First-principles data

SnHg3S3Te (#25) was studied in DFT (PBEsol), where its D_calc equals 8.563 g/cm³, its mean nearest-neighbor separation equals 2.740 Å, its unit-cell parameter a equals 4.026 Å, its lattice parameter b equals 5.595 Å, its unit-cell edge length c equals 8.130 Å and its mean bond length between the Sn site and its 6 nearest neighbours equals 2.838 Å.

Within DFT (PBE), CoIrAl2 (#123) is found to have a D_calc of 9.963 g/cm³, a mean nearest-neighbor separation of 2.522 Å, a unit-cell parameter a of 2.950 Å, a unit-cell edge length c of 5.843 Å and a mean bond length between the Ir site and its 14 nearest neighbours of 2.745 Å.

Experimentally, HfSi2 (Cmcm) has a density of 8.03 g/cm³ (theoretical density). HfSi2 (Immm) was studied in DFT (PBEsol), where its D_calc equals 8.285 g/cm³, its mean nearest-neighbor separation equals 2.676 Å, its unit-cell parameter a equals 3.104 Å, its lattice parameter b equals 3.400 Å, its unit-cell edge length c equals 8.913 Å and its mean bond length between the Hf site and its 12 nearest neighbours equals 2.865 Å.

Within DFT (PBEsol), PtF2 (#136) is found to have a D_calc of 9.336 g/cm³, a mean nearest-neighbor separation of 2.044 Å, a unit-cell parameter a of 4.716 Å, a unit-cell edge length c of 3.728 Å and a mean bond length between the Pt site and its 6 nearest neighbours of 2.193 Å.